DFT results

| Compound | Symmetry | System | Method | Remark | Result |
|---|---|---|---|---|---|
| K2NaCl3 | I4/mmm | (001) in-plane biaxial strain of -2% | PBE+D3(BJ) | - | hole effective mass (harmonic mean over directions) 1.775 m_e; E_strain 4.607 meV/atom; average in-plane normal stress (+ tensile, − compressive) -1.232 GPa |
| ScGaAl2O6 | Pm | - | PBEsol | doubtful | hole effective mass (harmonic mean over directions) 3.784 m_e |
| SnSi5C6 | R3 | (0001) in-plane biaxial strain of +0.8% | PBE+D3(BJ) | - | hole effective mass (harmonic mean over directions) 0.619 m_e |
| SnSi3O8 | C2 | (001) in-plane biaxial strain of -1.2% | revPBE+D3(BJ) | - | hole effective mass (harmonic mean over directions) 3.407 m_e |
| MgCd2ZnS4 | Pmmm | - | r²SCAN | doubtful | hole effective mass (harmonic mean over directions) 0.395 m_e |
| β-Zn2V2O7 | C2/m | under uniaxial strain of -2.4% in the [100] direction | LDA | doubtful | hole effective mass (harmonic mean over directions) 2.814 m_e |
| BaPbZr2O6 | I-42m | - | PBEsol | - | hole effective mass (harmonic mean over directions) 1.150 m_e |
| CdZn3S4 | P3m1 | - | PBE | - | hole effective mass (harmonic mean over directions) 0.489 m_e |
| Cd2MgSSe2 | I-4m2 | - | r²SCAN | - | hole effective mass (harmonic mean over directions) 0.393 m_e; G_Hill 16.56 GPa; E_VRH 45.04 GPa; C11 81.82 GPa; C12 32.20 GPa |
| MgSnO2 | P4mm | - | PBE+D3 | doubtful | hole effective mass (harmonic mean over directions) 1.128 m_e |
| YScInN3 | Imm2 | +5.4% shear strain between [001] and [100] | PBEsol | - | hole effective mass (harmonic mean over directions) 0.624 m_e; E_strain 8.246 meV/atom; shear stress τ 3.740 GPa |
| Y2Si2O7 | P2_1/m | under uniaxial strain of -1% in the [100] direction | PBEsol | doubtful | hole effective mass (harmonic mean over directions) 4.144 m_e |